First-principles data

When kalsilite AlKO4Si (space group P31c, #159) is calculated with AM05 (remark: doubtful), the hole mass (harmonic mean over directions) is 1.915 m_e. When AlBi2Ga (space group P3m1, #156) (biaxially strained by +2% in the (0001) plane) is calculated with WC (remark: doubtful), the density of states within about 0.2 eV of the Fermi level is 0.053 states/eV per atom. When C2Cd2Mo (space group Imm2, #44) is calculated with PBE (remark: doubtful: it includes the strain energy of another functional's geometry), the energy of formation is 0.96 eV/atom. We ran revPBE on GaIn3Pt2 (space group P-4m2, #115) and found that its volume is 22.3 Å³/atom. When MoTe8W3 (space group Pm, #6) (biaxially strained by +3% in the (001) plane) is calculated with PBEsol, the calculated band gap is 0.00 eV. When Zr5Nb3 (space group Pm) (on the lattice of Ti5Nb3) is calculated with LDA, the mean distance to the nearest neighbour is 2.632 Å and the mean distance from the Zr site to its 12 nearest neighbours is 2.889 Å. When AsBaMnP (space group I4/mmm, #139) (biaxially strained by -1.6% in the (110) plane) is calculated with PBEsol, the volume is 21.6 Å³/atom. When AlN5Sc4 (space group R-3m, #166) (-1.2% strain applied along the [0001] axis) is calculated with PBEsol, the mean transverse strain is 0.225 %. When Al2IrLi (space group Fm-3m, #225) is calculated with PBEsol, the energy of formation is -0.71 eV/atom. When 2H-SZn is calculated with PBE, the static permittivity is 9.2. Experimentally, SZn (β, F-43m) has a static permittivity of 8.3. When a 2D sheet of Sb2Se3 is calculated with LDA, the electron affinity is 4.63 eV. We ran PBE on Al2GaInO6 (space group Cm, #8) (+3% biaxial strain parallel to (100), zero out-of-plane strain) and found that its energy relative to the unstrained cell is 22.02 meV/atom and its mean in-plane stress, positive in tension is 10.20 GPa.